When a (101̄0)-oriented surface of wurtzite boron phosphide (11.0 Å thin film) is calculated with DFT (PBEsol), the surface energy is 1.7 J/m².